Computed values

aqueous [Cu(C6H4O2)(H2O)2], distorted tetrahedral, doublet, ligand bound by 2 phenolic O; ligand, in any protonation state: catecholate by B3LYP-D4/C-PCM with no outer waters (remark: a ligand is largely a radical, so the oxidation state is only formal) → shortest bond length from Cu to the ligand's phenolic O 2.071 Å, longest bond length from Cu to the ligand's phenolic O 2.089 Å, bond length from Cu to water 2.122 Å